r2SCAN run on amorphous InGaZnO4, Zn atom (bonded to 4 O; to 5 O without the defect; 2.13 Å from the defect) at an O vacancy (charge 0; the missing O was bonded to 1 In, 1 Ga and 2 Zn; nearest metals In at 1.7 Å, Zn at 1.9 Å, Zn at 2.1 Å, Ga at 2.6 Å and In at 3.3 Å) (remark: such values missed their lab check; a learned potential made the glass) finished: ⁶⁷Zn NQCC (C_Q) = 15.5 MHz, quadrupole asymmetry parameter η = 0.75